## palmierite-type Ba3Nb2O8 (space group R-3m), -0.8% biaxial strain in the (0001) plane
GLLB-SC results
calculated band gap: 7.8 eV

## HfSi₂O₆ (space group Cm, no. 8), constrained to the HfTi₂O₆ lattice
r2SCAN+rVV10 results
calculated band gap: 2.9 eV

## RhTa (space group P4/nmm, no. 129)
HSE06 results
calculated band gap: 0.0 eV
observed: RhTa (phase not stated): band gap 0 eV (a metal, no gap)

## Mg2SiO4 (space group I-42d)
HSE06 results
calculated band gap: 6.3 eV
observed: Mg2SiO4 (forsterite, olivine, Pnma): band gap 8.8 eV (approximate)

## AgNaLa₂Ba₂S₆ (space group Amm2, no. 38)
EV93 results
calculated band gap: 2.4 eV

## Pd₅ZnTa₄ (space group Cmmm, no. 65)
PBEsol results
calculated band gap: 0.0 eV

## ordered NbNiSi₀.₂₅Ge₀.₇₅ (space group I4mm, no. 107), -0.75% uniaxial deformation along [110]
PBEsol results
calculated band gap: 0.0 eV

## SnPbSeTe (space group Amm2, no. 38), biaxially strained by +2% in the (010) plane
HSE12s results
calculated band gap: 0.2 eV